{"formula": "CdMn₂Br₆", "sg": "P-31m, trigonal", "case": "freestanding sheet, 1 layer", "xc": "DFT-LDA", "calculated band gap [eV]": 1.72}
{"formula": "ZrReS4", "sg": "C2/m", "case": "sheet, 1 layer", "xc": "rVV10", "remark": "doubtful: the cells may differ in a second way, such as a distortion that only some of them made, so their differences needn't come from the stated change", "calculated band gap [eV]": 0.00}